DFT results

When (La, Na) co-doped Ruddlesden-Popper Sr3Ti2O7 (1 La and 1 Na on Sr sites per 2 formula units) (lowest arrangement found, stress-free, space group P1, the ideal Ruddlesden-Popper cell's axes a ≤ b) is calculated with PBEsol on r²SCAN+rVV10 geometries (remark: not checked against measurements), the average sodium Born charge along a is 1.13 e, the average Born effective charge of Na along the b axis is 1.12 e, the average Born effective charge of Na along the c axis is 1.35 e, the average titanium Born charge along a is 6.75 e, the average Born effective charge of Ti along the b axis is 6.78 e and the average Born effective charge of Ti along the c axis is 5.29 e.

We ran PBEsol on r²SCAN+rVV10 geometries on perovskite NaTaO3 ((001) film at +3% biaxial strain, space group Cc, pseudocubic axes a ≤ b) (remark: not checked against measurements) and found that its average sodium Born charge along a is 1.12 e, its average Born effective charge of Na along the b axis is 1.12 e, its average Born effective charge of Na along the c axis is 1.10 e, its average tantalum Born charge along a is 7.60 e, its average Born effective charge of Ta along the b axis is 7.60 e and its average Born effective charge of Ta along the c axis is 8.07 e.